SiO2(101) (α-cristobalite, 4.9 single silanols/nm²), band of the Si-O stretch of OH bonded to Si (the lower in wavenumber of 2 such; one mode per cell) at the reacting site after the step O-SiMe3* + ZnEt2 → O-ZnEt* + SiMe3Et (earlier: SiMe3(NMe2) binds at O-H and loses NMe2 as HNMe2), cell area 1.6 nm²; rev-vdW-DF2 (remark: the product may have lower forms); mean length of the stretching bonds: 1.650 Å